Computed values

Crystal & Space group & System & Theory & Remark & Vacuum work function [eV] & measured \\
\hline
(112̄0)-oriented delta1-molybdenum mononitride surface & - & thickness t = 5.7 Å & GGA-PBEsol & - & 4.41 & MoN (phase not stated): work function 5.33 eV (capacitor top electrode material) \\
(112̄0)-oriented N2 Nb1 Ti1 surface & P3m1, No. 156 & thickness t = 9.6 Å & GGA-PBEsol & - & 3.18 & - \\
MnNi2Si & - & (110) film, about 8 Å thick & LDA & - & 4.91 & - \\
(111)-oriented Cu3Au-type La₃In surface & - & thickness t = 8.8 Å & r²SCAN & - & 3.09 & - \\
(100)-oriented Cu1 P1 Si1 Zr1 surface & P4/nmm, No. 129 & thickness t = 7.1 Å & GGA-PBE & - & 4.66 & - \\
Nb3 S3 Se5 Sn1 & - & 2D form & WC & - & 5.23 & - \\
(100)-oriented Hf1 V3 surface & Cmmm, No. 65 & thickness t = 9.2 Å & GGA-PBE & - & 3.29 & - \\
Cl1 Cu1 F1 H1 & R3m, No. 160 & 2D form, 3-layer-thick film & HSE06 & doubtful: the step to a band edge, which was taken from another method's bands, may not hold here & 10.29 & - \\
Co1 Cu1 Ni1 & - & (100)-oriented slab, ~12 Å thick ({0001} of the parent hexagonal lattice), outermost Co replaced by Rh & r²SCAN & - & 5.37 & - \\
(101̄0)-oriented Fe1 S2 Ti1 surface & P3̄m1, No. 164 & thickness t = 11.6 Å & GGA-PBE & - & 4.61 & - \\
Ca2CuO2Br2 & - & sheet & PBE+D4 & - & 5.27 & - \\
(100)-oriented Ba1 Ni1 S2 surface & P4/nmm, No. 129 & thickness t = 4.3 Å & GGA-PBEsol & - & 4.02 & - \\
Nb1 Te4 W1 & Cm, No. 8 & 2D form, 1 monolayer & GGA-PBE & - & 4.85 & - \\
(110)-oriented Ge1 Si1 W1 surface & I4mm, No. 107 & thickness t = 7.0 Å & GGA-PBE & - & 4.36 & - \\
(100)-oriented cobalt monoboride surface & Pnma, No. 62 & thickness t = 7.7 Å & GGA-PBE & - & 4.32 & - \\
VNbN2 & Cmc21 & (110) surface, 11.8 Å film & LDA & - & 3.22 & - \\
La3 Mg1 & - & (111)-oriented slab, approximately 12 Å thick, with Ag on the outermost La sites & GGA-PBE & - & 3.47 & - \\
(010)-oriented Nb1 Si4 Ti1 surface & Amm2, No. 38 & thickness t = 3.5 Å & r²SCAN & - & 4.71 & - \\
elemental lead & - & (0001)-oriented slab, approximately 12 Å thick, with Cd on the outermost Pb sites & GGA-PBE & - & 3.74 & - \\
Mo1 Re1 S4 & Pm, No. 6 & 2D form, 4-layer-thick film & LDA & - & 4.68 & - \\
(100)-oriented C1 Fe2 Si1 Th1 surface & Cmcm, No. 63 & thickness t = 3.9 Å & GGA-PBEsol & - & 4.06 & - \\
RhO2 & P42/mnm & (001) surface, 7.7 Å film & PBE+rVV10L & - & 5.44 & - \\
ordered Sn₀.₅Ge₀.₅ & - & (100)-oriented slab, approximately 11 Å thick, with Ta on the outermost Sn sites & GGA-PBEsol & - & 4.19 & - \\
(001)-oriented rock-salt titanium(III) nitride surface & Fm3̄m, No. 225 & thickness t = 6.4 Å & LDA & - & 3.20 & TiN (Fm-3m): work function 3.75 eV \\
(001)-oriented Mo1 Ni1 surface & P4/nmm, No. 129 & thickness t = 10.9 Å & GGA-PBE & - & 4.23 & - \\
NiAl4 & I4/m & (001) surface, 3.9 Å film & revPBE & - & 4.11 & - \\
(010)-oriented Ge2 Ni1 Pd1 surface & Pmn2₁, No. 31 & thickness t = 16.7 Å & GGA-PBE & - & 4.31 & - \\
(112̄0)-oriented C1 Nb1 O1 V1 surface & R3m, No. 160 & thickness t = 7.6 Å & GGA-PBEsol & - & 3.76 & - \\
moly disilicide & - & (100)-oriented slab, approximately 8 Å thick, with V on the outermost Mo sites & GGA-PBE & - & 4.63 & - \\
Ti3CN2 & Immm & (001) surface, 13.6 Å film & WC & - & 2.70 & - \\
Zr2Sn2SSe7 & Cm & sheet, 1 layer & PBE+D3(BJ) & - & 5.83 & - \\
(001)-oriented Cu5 Ni1 surface & P2/m, No. 10 & thickness t = 18.7 Å & GGA-PBE & - & 4.80 & - \\